Computed values

At the DFT-PBE level, rocksalt PbTe (Fm-3m, no. 225) shows a mass density of 7.873 g/cc, a mean nearest-neighbour (NN) spacing of 3.281 Å, an a-axis length of 6.561 Å and a mean distance d$_{avg}$ of the 6 nearest atoms from the Pb site of 3.281 Å. When it is measured, the density is 8.2379 g/cm³ (single crystal, 303.2 K) and a = 6.46 Å (cubic, 298 K).
According to DFT-PBE, AgMnAsS3 (Cc) (remark: not the ground state) has a mass density of 4.158 g/cc, a mean nearest-neighbour (NN) spacing of 2.361 Å, an a-axis length of 6.671 Å, a lattice parameter b of 11.25 Å, a lattice parameter c of 7.743 Å and an angle between the a and c axes of the conventional cell of 113.4 °.
At the DFT-PBE level, monoclinic ordered Mg$_{0.5}$Zn$_{0.5}$O (C2/c, no. 15) shows a mass density of 5.115 g/cc, a mean nearest-neighbour (NN) spacing of 2.133 Å, an a-axis length of 10.51 Å, a lattice parameter b of 6.062 Å, a lattice parameter c of 5.259 Å and an angle between the a and c axes of the conventional cell of 109.5 °.
At the DFT-PBEsol level, CuPt-ordered InP$_{0.5}$As$_{0.5}$ shows a mass density of 5.198 g/cc, a mean nearest-neighbour (NN) spacing of 2.571 Å, an a-axis length of 4.231 Å, a lattice parameter c of 20.75 Å and a mean distance d$_{avg}$ of the 4 nearest atoms from the As site of 2.617 Å.
At the DFT-PBEsol level, cubic LaPt$_4$In intermetallic (F-43m, no. 216) (-0.5% biaxial strain in the (001) plane) shows a mass density of 15.49 g/cc, a mean nearest-neighbour (NN) spacing of 2.831 Å, a shortest Pt nearest-neighbour distance of 2.670 Å, a d$_{max}$ from Pt to its first coordination shell of 2.714 Å and a strain component in the direction normal to (001) of 0.602 %.
At the DFT-PBE level, orthorhombic Sn$_2$SiC (Pmm2, no. 25) shows a mass density of 5.399 g/cc, a mean nearest-neighbour (NN) spacing of 2.187 Å, an a-axis length of 3.170 Å, a lattice parameter b of 4.262 Å, a lattice parameter c of 6.319 Å and an average distance from the Sn site to its first coordination shell of 2.724 Å.
At the DFT-r2SCAN level, Pb3Sn (P-4m2) shows a mass density of 7.625 g/cc, a mean nearest-neighbour (NN) spacing of 2.956 Å, an a-axis length of 4.845 Å, a lattice parameter c of 6.866 Å and a mean distance d$_{avg}$ of the 4 nearest atoms from the Pb site of 2.978 Å.
At the DFT (LDA) level, InGaN2 (P3m1) (P3m1 order with 12% unlike pairs) shows a mass density of 6.753 g/cc, a mean nearest-neighbour (NN) spacing of 2.001 Å, an a-axis length of 3.324 Å and a lattice parameter c of 21.85 Å.
According to DFT-PBE, rhombohedral hafnium tin telluride (HfSn$_3$Te$_8$) (R-3m, no. 166) has a mass density of 6.410 g/cc, a mean nearest-neighbour (NN) spacing of 2.940 Å, an a-axis length of 8.285 Å, a lattice parameter c of 20.33 Å and a mean distance d$_{avg}$ of the 3 nearest atoms from the Te site of 2.988 Å.
According to DFT-r2SCAN, orthorhombic ordered In$_{0.5}$Al$_{0.5}$As$_{0.75}$P$_{0.25}$ (Pmm2, no. 25) has a mass density of 4.510 g/cc and a mean nearest-neighbour (NN) spacing of 2.474 Å.
At the DFT-PBEsol level, RuCo (R-3m) shows a mass density of 11.12 g/cc, a mean nearest-neighbour (NN) spacing of 2.549 Å, an a-axis length of 2.583 Å, a lattice parameter c of 12.41 Å and a shortest distance between ruthenium and a neighbouring atom of 2.549 Å.
At the DFT-PBE level, triclinic In$_4$NPAs$_2$ (P1, no. 1) shows a mass density of 5.454 g/cc, a mean nearest-neighbour (NN) spacing of 2.414 Å, an a-axis length of 7.898 Å, a lattice parameter b of 7.900 Å and a lattice parameter c of 8.275 Å.
According to DFT-r2SCAN, TaW2MoP4 (Amm2) has a mass density of 10.80 g/cc, a mean nearest-neighbour (NN) spacing of 2.468 Å, an a-axis length of 3.219 Å, a lattice parameter b of 6.515 Å, a lattice parameter c of 11.27 Å and a mean distance d$_{avg}$ of the 6 nearest atoms from the P site of 2.475 Å.
At the DFT-PBEsol level, BaPbZr2O6 (Pmm2) shows a mass density of 7.114 g/cc, a mean nearest-neighbour (NN) spacing of 2.179 Å, an a-axis length of 4.163 Å, a lattice parameter b of 8.319 Å, a lattice parameter c of 4.199 Å and a mean distance d$_{avg}$ of the 12 nearest atoms from the Pb site of 2.985 Å.
At the DFT-PBE level, cubic iron nickel oxide (FeNi$_2$O$_4$) (Fd-3m, no. 227) (+1% biaxial strain in the (001) plane) (remark: doubtful) shows a mass density of 5.900 g/cc, a mean nearest-neighbour (NN) spacing of 1.856 Å, a shortest O nearest-neighbour distance of 1.804 Å, a d$_{max}$ from O to its first coordination shell of 2.010 Å and a strain component in the direction normal to (001) of -1.714 %.
According to DFT-PBE, delta-ZrH2 (Fm-3m) has a mass density of 5.614 g/cc, a mean nearest-neighbour (NN) spacing of 2.077 Å, an a-axis length of 4.796 Å and a mean distance d$_{avg}$ of the 8 nearest atoms from the Zr site of 2.077 Å. When ZrH2 (phase not stated) is measured, the density is 5.6 g/cm³ (tetragonal).